DFT results

When Sr12BiCu12Sc11Se36 [C2/m] is calculated with DFT-r2SCAN, the ρ_calc is 5.39 g/cm3, the energy relative to the most stable decomposition products is 4 meV/atom and the energy of cohesion is 4.49 eV per atom.
When MgVO3 [P-1] (element: O) is calculated with r2SCAN+U, the O vacancy formation energy E_vac at the surface is 4.30 eV.
When monoclinic La18Mn8SiSb36 [C2] is calculated with DFT-r2SCAN, the shear modulus is 31 GPa and the elastic modulus (E) is 79 GPa.
When orthorhombic Mn3Zn11 [Cmmm] is calculated with DFT-r2SCAN, the enthalpy of formation is -0.09 eV per atom.